r2SCAN run on Be (P63/mmc), (01-12) surface, 15.8 Å slab, cut between atomic planes 0.44 Å apart, reconstructed in a cell of 2.26 × 10.60 Å, for the Be atom 1.47 Å below the outermost atom finished: d_min(Be-Be) = 2.167 Å